Calculated properties

HSE06 on r2SCAN geometries predicts that an In atom (bonded to 6 O; 3.88 Å from the defect) at an O vacancy (charge +2; the missing O was bonded to 2 In and 1 Zn; nearest metals Zn at 2.2 Å, In at 2.3 Å, In at 2.7 Å, Zn at 3.2 Å and In at 3.3 Å) in In-Ga-Zn oxide (amorphous, 5:1:3 metal atomic ratio) (remark: such values missed their lab check, which had only other elements; a learned potential made the glass) has a C_Q(¹¹⁵In) of 232 MHz.
r2SCAN gives an O atom (bonded to 4 In; 3.95 Å from the defect) at interstitial H (charge +1; as a hydroxyl; nearest metals Zn at 2.3 Å, In at 2.6 Å, In at 2.7 Å, In at 2.8 Å and In at 2.8 Å) in amorphous In-Zn oxide (In:Zn = 2:1) (remark: such values missed their lab check; a learned potential made the glass) a ¹⁷O QCC (C_Q) of 2.83 MHz and an electric-field-gradient (EFG) asymmetry η of 0.09.
r2SCAN+rVV10 predicts that sphalerite-type AlN with 8.33% Ca occupancy of the cation sites and 8.33% O occupancy of the anion sites (stress-free, one quasi-random Al44Ca4N44O4 cell) (remark: not checked against measurements) has a lattice parameter a of 4.424 angstrom.
PBEsol gives diffusion of Ir-site Cr via Ir vacancies in iridium (path: the lowest for long-range travel) (remark: a rival form or path lies close; this method missed its lab check) a migration barrier at a hydrostatic volumetric strain of -1.5% of 2.630 eV, a migration barrier at a hydrostatic volumetric strain of +1.5% of 2.412 eV, a migration energy at -2% biaxial strain in the (111) plane for the most favorable orientation of 2.625 eV, a migration energy at +2% biaxial strain in the (111) plane for the most favorable orientation of 2.158 eV, a lowest migration barrier over all orientations with uniaxial stress along [100] giving -1% strain of 2.488 eV and a lowest migration barrier over all orientations with uniaxial stress along [100] giving +1% strain of 2.376 eV.
rev-vdW-DF2 predicts that Ta(C₂H₅)Cl₄/Al₃Ta(110) (Al-terminated) has a net charge of the adsorbed species by Bader analysis of -1.77 e, an adsorbate-induced work function change, one adsorbate per 1.4 nm² of 0.47 eV and an ω_max of the adsorbate (harmonic) of 2997 1/cm.
HSE06 gives a nearest-neighbor Zn(In)–Hᵢ pair in bixbyite indium oxide (charge +1, spin 1/2, on the In site with 6 O at a mean 2.19 Å, about C1 symmetry, nucleus: H with 1 O at 0.98 Å, part of the defect, 5.14 Å from the atom with the most spin) an A_iso(¹H) of -0.07 MHz, an axial component b of the ¹H hyperfine tensor (with A∥ = a + 2b) of 0.55 MHz and a Voronoi spin population of the atom of 0.000 electrons.
B2GP-PLYP-D3(BJ)//ωB97X-D3(BJ) predicts that gaseous GaCl2(NSi2H6) (name: dichloro(disilylamido)gallium) (remark: not checked against measurements) has an adiabatic ionization energy of 9.44 eV, an EA_vert of 0.16 eV, an adiabatic electron affinity (EA_a) of 1.63 eV and a vertical photodetachment energy of the anion of 3.04 eV.
ωB97M-V/C-PCM//B3LYP-D4 with no outer waters and a literature proton hydration energy predicts that the aqueous half-reaction [RuO2(OH)(H2O)2]⁺ + H2O + 2 e⁻ ⇌ [Ru(OH)5(H2O)]⁻ (remark: the same calculation in ωB97M-V/SMD missed its lab check; a closed shell was kept, though an open one is lower) has a standard reduction potential vs. SHE of 1.31 V.